{"compound": "alpha-alumina", "system": "Cu-Ca pair (Cuᵢ–Ca_{Al}), charge +1, spin 1/2, about C1 symmetry, nucleus: O with 4 Al at 1.88 to 2.09 Å and 1 Cu at 2.02 Å, 2.02 Å from the atom with the most spin", "method": "PBEsol on HSE06 geometries", "isotropic ¹⁷O hyperfine coupling a [MHz]": -10.9, "axial ¹⁷O hyperfine coupling b (A∥ = a + 2b) [MHz]": -7.79, "quadrupole coupling eQVzz/h of ¹⁷O [MHz]": 1.68, "net spin on the atom (in its Voronoi cell) [electrons]": 0.040}
{"compound": "m-hafnium oxide", "system": "Nb-Lu pair (Nb_{Hf}–Lu_{Hf}), charge +1, spin 1/2, about C1 symmetry, nucleus: O with 2 Hf at 2.14 to 2.16 Å and 1 Lu at 2.33 Å, with the most spin", "method": "PBEsol on HSE06 geometries", "isotropic ¹⁷O hyperfine coupling a [MHz]": -17.2, "axial ¹⁷O hyperfine coupling b (A∥ = a + 2b) [MHz]": -67.7, "quadrupole coupling eQVzz/h of ¹⁷O [MHz]": -7.54, "net spin on the atom (in its Voronoi cell) [electrons]": 0.464}
{"compound": "monoclinic zirconia", "space_group": "No. 14", "system": "Sc-N pair (Sc_{Zr}–N_{O}), charge +1, spin 1/2, on the O site with 3 Zr at a mean 2.09 Å, about C1 symmetry, nucleus: O with 3 Zr at 2.06 to 2.13 Å, 2.75 Å from the atom with the most spin", "method": "PBEsol on HSE06 geometries", "isotropic ¹⁷O hyperfine coupling a [MHz]": -7.50, "axial ¹⁷O hyperfine coupling b (A∥ = a + 2b) [MHz]": -5.46, "quadrupole coupling eQVzz/h of ¹⁷O [MHz]": -0.72, "net spin on the atom (in its Voronoi cell) [electrons]": 0.034}